First-principles data

With r²SCAN, we obtain for Cu4KSb2 [R-3m] an avg. Bader vol. (K) of 22.9 Å3, an avg. Bader vol. (Cu) of 13.7 Å3 and an avg. Bader vol. (Sb) of 33.3 Å3.